Computed values

formula & case & theory & remark & result \\
\hline
amorphous Ga-Zn oxide (Ga:Zn = 5:1) & O atom (neighbours Ga at 1.91 Å (which has 4 O), Ga at 1.93 Å (5 O), Ga at 1.99 Å (5 O)), defect-free, quenched sample 2, 1 eV broadening, energy scale calibrated to ZnO's measured peak & LAK with a full core hole on r2SCAN geometries & such values missed their lab check; a learned potential made the glass & oxygen K-edge XAS onset (0.25 Mb cross-section threshold) 532.19 eV; spectral centroid Ec of the oxygen K-edge absorption in the range 528 to 548 eV 539.26 eV; energy position of peak 1 of 3 in the O K-edge X-ray absorption near-edge structure 533.8 eV; O K-edge NEXAFS peak energy (2nd peak out of 3) 537.4 eV; position of the 3rd of 3 oxygen K-edge X-ray absorption peaks 541.3 eV \\
amorphous InGaZnO4 of low density (4.75 g/cm³) & O atom (neighbours Zn at 1.98 Å (which has 4 O), Zn at 2.06 Å (5 O), In at 2.10 Å (5 O), In at 2.16 Å (5 O)), defect-free, quenched sample 6, 1 eV broadening, energy scale calibrated to ZnO's measured peak & r2SCAN with a full core hole & such values missed their lab check; a learned potential made the glass & oxygen K-edge XAS onset (0.25 Mb cross-section threshold) 531.60 eV; spectral centroid Ec of the oxygen K-edge absorption in the range 528 to 548 eV 538.78 eV; energy position of peak 1 of 3 in the O K-edge X-ray absorption near-edge structure 533.6 eV; O K-edge NEXAFS peak energy (2nd peak out of 3) 537.2 eV; position of the 3rd of 3 oxygen K-edge X-ray absorption peaks 542.3 eV \\
a-InZnO (In:Zn = 1:5) & O atom (of a hydroxyl; neighbours Zn at 2.04 Å (which has 4 O), Zn at 2.06 Å (4 O), In at 2.47 Å (6 O); H at 0.989 Å; 0.99 Å from the defect) at interstitial H (charge +1; as a hydroxyl; nearest metals Zn at 2.4 Å, Zn at 2.4 Å, Zn at 2.5 Å, In at 2.7 Å and Zn at 2.7 Å), spectral broadening 1 eV, measured ZnO peak used as the energy calibration standard & r2SCAN with half a core hole & such values missed their lab check; a learned potential made the glass & oxygen K-edge XAS onset (0.25 Mb cross-section threshold) 533.08 eV; spectral centroid Ec of the oxygen K-edge absorption in the range 528 to 548 eV 540.08 eV; energy position of peak 1 of 3 in the O K-edge X-ray absorption near-edge structure 535.4 eV; O K-edge NEXAFS peak energy (2nd peak out of 3) 540.1 eV; position of the 3rd of 3 oxygen K-edge X-ray absorption peaks 546.9 eV \\
amorphous In-Ga oxide (In:Ga = 1:2) & O atom (neighbours Ga at 1.82 Å (which has 4 O), In at 2.13 Å (5 O), In at 2.15 Å (6 O)), defect-free, quenched sample 2, 1 eV broadening, energy scale calibrated to ZnO's measured peak & r2SCAN with half a core hole & such values missed their lab check; a learned potential made the glass & oxygen K-edge XAS onset (0.25 Mb cross-section threshold) 531.93 eV; spectral centroid Ec of the oxygen K-edge absorption in the range 528 to 548 eV 538.86 eV; energy position of peak 1 of 2 in the O K-edge X-ray absorption near-edge structure 533.6 eV; O K-edge NEXAFS peak energy (2nd peak out of 2) 540.2 eV \\
a-In–Ga–Zn–O with cation ratio In:Ga:Zn = 2:1:3 & O atom (of those within 4 Å) whose 1s level changes most at an O vacancy (charge 0) & LAK with a full core hole on r2SCAN geometries & such values missed their lab check; a learned potential made the glass; some sites may ionize in a larger cell; some sites include a lasting rearrangement of the glass & onset energy E_onset of the O K absorption edge at 0.25 Mb (average of the 5 sites with a first coordination shell of 1 In, 1 Ga and 2 Zn, 1 eV broadening, calibrated against the measured ZnO peak) 531.91 eV; spectral center of mass of the oxygen K-edge XAS within 528–548 eV, after 1 eV broadening and alignment to the measured ZnO peak, mean over 27 sites 538.43 eV; lowest O K-edge XAS centroid among 27 sites (528–548 eV window, 1 eV broadening, aligned to the experimental peak of ZnO) 538.13 eV; O K-edge XANES centroid energy (max. of 27 sites, range 528–548 eV, broadening 1 eV, calibrated to the expt. ZnO peak) 539.06 eV; 1-sigma spread of the intensity-weighted mean energy of the O K-edge absorption over 27 sites 0.21 eV; site-averaged O K-edge NEXAFS centroid for the 3 atoms with a first coordination shell of 2 In and 1 Ga (528–548 eV window, 1 eV broadening, calibrated to the experimental peak position of ZnO) 538.34 eV \\
amorphous In-Ga-Zn oxide (In:Ga:Zn = 1:3:6) & O atom (neighbours Zn at 1.92 Å (which has 4 O), Zn at 1.92 Å (4 O), Zn at 1.96 Å (4 O), In at 2.15 Å (6 O); 2.64 Å from the defect) at an O vacancy (charge +2; the missing O was bonded to 1 Ga and 2 Zn; nearest metals Zn at 2.3 Å, Zn at 2.4 Å, Ga at 2.5 Å, Zn at 2.9 Å and Ga at 3.0 Å), 1 eV broadening, energy scale calibrated to ZnO's measured peak & LAK with a full core hole on r2SCAN geometries & such values missed their lab check; a learned potential made the glass & oxygen K-edge XAS onset (0.25 Mb cross-section threshold) 532.03 eV; spectral centroid Ec of the oxygen K-edge absorption in the range 528 to 548 eV 538.62 eV; energy position of peak 1 of 3 in the O K-edge X-ray absorption near-edge structure 533.2 eV; O K-edge NEXAFS peak energy (2nd peak out of 3) 536.3 eV; position of the 3rd of 3 oxygen K-edge X-ray absorption peaks 539.2 eV \\
a-InZnO (In:Zn = 5:1) & O atom (neighbours Zn at 1.89 Å (which has 4 O), In at 2.13 Å (6 O), In at 2.19 Å (6 O), In at 2.23 Å (5 O)), defect-free, melt-quenched sample 5, broadened by 1 eV, energy scale aligned to the experimental peak of ZnO & r2SCAN with a full core hole & such values missed their lab check; a learned potential made the glass & oxygen K-edge XAS onset (0.25 Mb cross-section threshold) 531.84 eV; spectral centroid Ec of the oxygen K-edge absorption in the range 528 to 548 eV 538.67 eV; energy position of peak 1 of 2 in the O K-edge X-ray absorption near-edge structure 534.3 eV; O K-edge NEXAFS peak energy (2nd peak out of 2) 539.1 eV \\
a-InZnO (In:Zn = 2:1) & mean spectrum of 8 random O atoms, defect-free, melt-quenched sample 6, broadened by 1 eV, energy scale aligned to the experimental peak of ZnO & r2SCAN with a full core hole & such values missed their lab check; a learned potential made the glass & oxygen K-edge XAS onset (0.25 Mb cross-section threshold) 531.67 eV; spectral centroid Ec of the oxygen K-edge absorption in the range 528 to 548 eV 538.31 eV; energy position of peak 1 of 2 in the O K-edge X-ray absorption near-edge structure 533.5 eV; O K-edge NEXAFS peak energy (2nd peak out of 2) 537.4 eV \\
a-InGaO (In:Ga = 1:5) & O atom (neighbours Ga at 1.83 Å (which has 5 O), Ga at 1.92 Å (5 O), In at 2.16 Å (6 O)), defect-free, melt-quenched sample 4, broadened by 1 eV, energy scale aligned to the experimental peak of ZnO & r2SCAN with half a core hole & such values missed their lab check; a learned potential made the glass & oxygen K-edge XAS onset (0.25 Mb cross-section threshold) 532.38 eV; spectral centroid Ec of the oxygen K-edge absorption in the range 528 to 548 eV 539.27 eV; energy position of peak 1 of 3 in the O K-edge X-ray absorption near-edge structure 534.3 eV; O K-edge NEXAFS peak energy (2nd peak out of 3) 539.4 eV; position of the 3rd of 3 oxygen K-edge X-ray absorption peaks 541.7 eV \\